Task: estimate the r2SCAN meta-GGA result for an isolated Hf solute atom in tetragonal Ta [No. 136].
Answer: ΔH_sol(Hf on Ta site) 0.18 eV, ΔH_sol(Hf on Ta site) at saturation 0.18 eV and Hf_Ta defect relaxation volume ΔV_rel 3.0 Å³